Calculations on the (100) At2Cl2Cs2Sn surface in #139 (slab thickness = 8.3 Å) with TM yield an ionization energy of 4.6 eV.
With r2SCAN, we obtain for the (010) AsB4NP2 surface in #8 (slab thickness = 6.1 Å) an ionization energy of 5.8 eV.
With HSE06, we obtain for As3Be2PPbSn in #1 a mean distance from Pb to its 4 nearest neighbours of 2.661 Å.
Calculations on Au3Ag2Sn2 in C2/m with PBEsol yield a formation energy of -0.1 eV/atom.
Calculations on Ba2NiO6U in #225 with TM yield a volume of 14 Å³/atom.
Calculations on Au4Pd3Y in #71 with r2SCAN yield a density of states within about 0.2 eV of the Fermi level of 0.350 states/eV per atom.
Calculations on a substitutional Sn impurity at the Al site in Al2Pd5Y in #69 (sublattice concentration 1/8) with r2SCAN yield a density of states within about 0.4 eV of the Fermi level of 0.250 states/eV per atom.
Calculations on the (100) MnSi2VY surface in #119 (slab thickness = 5.7 Å) with PBEsol (remark: doubtful: the cells may be in different spin or electronic states, so their differences needn't come from the stated change) yield a density of states within about 0.2 eV of the Fermi level of 0.732 states/eV per atom, a spin polarisation near the Fermi level of -6.54 % and a largest spin moment on one atom of 2.392 μB.
Calculations on a neutral Li vacancy in H2ILiSe in #51 (40-atom supercell) with HSE06 yield a computed widest gap near the Fermi level of 4.383 eV and a computed gap between filled and empty levels of 0.000 eV.
With PBEsol, we obtain for the (001) perovskite GaO3Y surface (slab thickness = 7.9 Å) a computed smallest direct gap of 2.817 eV.
Calculations on the (101) CuMg4Ni surface in #124 (slab thickness = 8.0 Å) with r²SCAN+rVV10 yield a work function of 3.8 eV.
Calculations on O10Ti3Zn2Zr in #8 with G0W0+BSE yield a binding energy of the lowest direct exciton of 0.847 eV, an energy of the lowest bright exciton of 4.174 eV and a refractive index at 589 nm with excitons of 2.179.
Calculations on a neutral Cr-on-Cu antisite in CrPt6Cu in Fm-3m (32-atom cell) with LDA yield a density of states within about 0.4 eV of the Fermi level of 1.130 states/eV per atom, a spin polarisation near the Fermi level of 34.46 % and a largest spin moment on one atom of 2.503 μB.
Calculations on a substitutional Cu impurity at the Ni site (site 3 of 3) in Ca2IrNi4Sb3 in #21 (sublattice concentration 1/12) with HSE06 (remark: doubtful: it includes the strain energy of another functional's geometry) yield a substitution energy of 0.1 eV.
With r²SCAN+SOC, we obtain for CN3Nb4Ru4 in #107 a volume of 12 Å³/atom.
With HSE06, we obtain for the (110) Ir3Rh2 surface in #139 (slab thickness = 7.6 Å) a computed band gap of 0.0 eV.